Computed values

1. chalcopyrite CdGeAs2 (I-42d), Pt substituting for Ge, 1 in 8: LAK (remark: doubtful: it includes the strain energy of another functional's geometry) substitution energy 0.7 eV
2. Ga3In4Sr (#123), Tl_Ga center (5-fold site), sublattice concentration 1/12: GGA-PBEsol density of states within about 0.4 eV of the Fermi level 0.350 states/eV per atom
3. Cu2SiSe4 (#121), S_Se center, sublattice concentration 1/20: HSE density of states within about 0.4 eV of the Fermi level 0.591 states/eV per atom
4. ordered Ga0.5Al0.5Te (#187), Zn_Ga center, sublattice concentration 1/8: rVV10 (remark: doubtful) net spin moment of the cell 0.474 μB, largest spin moment on one atom 0.022 μB
5. Ba2GaSe (Cmcm), (001) surface, 9.1 Å film: GGA-PBEsol work function 2.2 eV
6. Pt5PdW2 (#21): EAM (force field) transverse speed of sound in a polycrystal 1.314 km/s, elastic Debye temperature 176.9 K
7. CoPdNi3 (R3m), (11-20) surface, 3.8 Å film: r²SCAN (remark: doubtful) spin polarisation near the Fermi level -70.07 %
8. TiTaAl (P63/mmc), (10-10) surface, 15.8 Å film: r2SCAN+rVV10 surface energy 2.8 J/m²
9. Cr2CoSSe3 (#1), v_Se^{0} center (site 3 of 3), 28-atom simulation cell: r²SCAN density of states within about 0.4 eV of the Fermi level 0.381 states/eV per atom, spin polarisation near the Fermi level -3.16 %, net spin moment of the cell 1.114 μB, largest spin moment on one atom 3.240 μB
10. Ru2SrO6 (#162), Mg_Ru center, Mg doping level: 16.7%: HSE calculated gap between filled and empty levels 0.000 eV
11. Ta4Al2CN (P-3m1), neutral N vacancy, 32-atom cell: HSE density of states within about 0.4 eV of the Fermi level 0.306 states/eV per atom
12. Zn2Hg2TeSe3 (Cm): r²SCAN volume 27 Å³ per atom